Simulation summary

Q: What does DFT (r2SCAN) give for potassium tetrathioantimonate (space group I-43m)?
A: The net magnetic moment μ is 0.00 μB per atom.

Q: What does r2SCAN+rVV10 give for AlZr3N4 (space group Pm-3m)?
A: The net magnetic moment μ is 0.00 μB per atom.